Computed values

formula; symmetry; case; theory; remark; result
gaseous Mg(CF3)2; -; name: bis(trifluoromethyl)magnesium; r2SCAN-D4//ωB97X-D3(BJ); not checked against measurements; "vertical ionization energy 9.78 eV; AIE (cation rearranges) 9.09 eV; EA_v 0.47 eV; EA_ad 1.51 eV; vertical photodetachment energy of the anion 2.15 eV"
amorphous Al2O3 film surface with an areal OH density of 7.2/nm²; -; "reaction C2F3O2* + H* → CF3COOH at a full inhibitor layer of CF3COOH (bound by CF3COOH + OH* → C2O2F3* + H2O; 3.6 per nm²), supercell area of 1.11 nm²"; transition-state theory on r2SCAN+rVV10; "this method missed its lab check on layers' densities and losses; one patch of a glass that a learned potential made; the slab has a lower form"; log10(k_des/s⁻¹) of the gaseous product at 250 °C 9.4
layered hexagonal (flat-constrained) Al0.67Sc0.33N anion-doped with O on 6.25% of anion sites and charge-compensated by vacancies on 2.08% of cation sites; -; fully relaxed, single Al31Sc16N45O3 SQS; r2SCAN+rVV10; not checked against measurements; relative energy with respect to the wurtzite phase 86.3 meV per formula unit
amorphous mixed oxide of indium, gallium and zinc in the atomic proportions 2:2:1; -; In atom (bonded to 5 O at 2.08 to 2.33 Å), pristine structure from quench run 4; r2SCAN with semicore states; "such values missed their lab check, which had only other elements; a learned potential made the glass; the sign means little, as η is near 1"; QCC C_Q for In-115 -207 MHz
MgO(111) (hydroxylated, bridging OH: 13.1 nm⁻²); -; "C atom (in C2F3O2; bonded to 3 F and C) of the adsorbed product of the step OH* + CF3COOH → O2CCF3* + H2O, surface coverage 1.09 nm⁻²"; HSE06 ΔSCF on r2SCAN+rVV10 geometries; "its lab check passed, but had no case like this; the product may have lower forms; less sure, as electrons probably drifted into a level that the hole pulls down"; C 1s core-electron binding energy (CEBE) from the adsorbate-free substrate's vacuum level on a scale anchored to one measured line 296.24 eV
the aqueous cleavage of the Si-Sn bond of SiH2(OH)-SnH3 (a cluster model of SiGeSn) by OH⁻; -; 3 further explicit waters, etchant at 1 mol/L, associative path; PBE0-D3(BJ)/SMD//B3LYP-D4; this method missed its lab check; ΔG(separated reactants → product complex) at 25 °C -71.1 kJ/mol
a-SiCN:H with 39 at.% H (modeled as Si36N22C28H54); -; reaction Si-CH3 + HCl → Si-Cl + CH4 of one molecule with one Si-CH3 bond, single representative site, Si-C length 1.87 Å, attacked Si coordination 1 H + 3 C, leaving C coordination 3 H + 1 Si, angles at C of 105, 113 and 114 deg to the bond; r2SCAN+rVV10; "the glass is a bond-switching model; the highest of 2 saddles; a higher saddle may lie on the way"; zero-point energy (ZPE) contribution to the transition state energy, referenced to the isolated molecule and the empty glass 0.00 eV
rutile TiO2; -; Ga-on-Ti substitution, charge +1, spin 1, about Cs symmetry, nucleus: Ti with 6 O at 1.83 to 2.13 Å, 2.12 Å from the atom with the most spin; DD-PBE0 on HSE06 geometries; -; "isotropic HFCC of titanium-47 2.85 MHz; axial component of the ⁴⁷Ti hyperfine tensor, (A∥ − a_iso)/2 -0.07 MHz; ⁴⁷Ti QCC 15.9 MHz; N↑ − N↓ in the atom's Voronoi cell -0.036 electrons"
SiMe4 adsorbed on a free monolayer of h-BN; -; coverage 0.74 per nm², intact; r2SCAN+rVV10 in VASP; not checked against measurements; energy of adsorption, negative when adsorption is favorable -0.32 eV
AlAs; -; Hf-on-Al substitution; r2SCAN with HSE06 band edges + a polaron self-interaction correction; this method missed its lab check on levels; "ZPL position for hole capture by a center of charge 0 1.66 eV; relaxation energy for hole capture in charge state 0 0.15 eV; avg. phonon energy (h⁺ capture at q = 0) 34 meV; lower-bound Huang-Rhys factor for capture of a hole by the defect with charge 0 4.4; classical NMP hole-capture barrier (initial charge state 0) 3.81 eV; PL FWHM (300 K, hole capture, initial charge 0) 0.22 eV"
a-InGaZnO4; -; "O atom (bonded to 3 In and 1 Ga; to 2 In and 1 Ga without the defect; 2.08 Å from the defect) at an O vacancy holding one H (charge +1; as H on metal; the missing O was bonded to 3 In and 1 Ga; nearest metals In at 1.9 Å, In at 2.1 Å, Ga at 2.4 Å, In at 2.4 Å and Ga at 3.3 Å)"; LAK on r2SCAN geometries; "such values missed their lab check; a learned potential made the glass; includes a lasting rearrangement of the glass"; C_Q(¹⁷O) -0.98 MHz
NiSi; Pnma; MnP prototype, lattice parameters b < a < c, [010] compression with the remaining stresses relaxed to zero; r2SCAN meta-GGA; -; "dilatation ΔV/V_0 at an applied compressive strain of 0.8% -0.1 %; dilatation ΔV/V_0 at an applied compressive strain of 2% -0.2 %; dilatation ΔV/V_0 at an applied compressive strain of 3% -0.3 %; dilatation ΔV/V_0 at an applied compressive strain of 4% -0.4 %; dilatation ΔV/V_0 at an applied compressive strain of 4.5% -0.4 %; dilatation ΔV/V_0 at an applied compressive strain of 5% -0.4 %"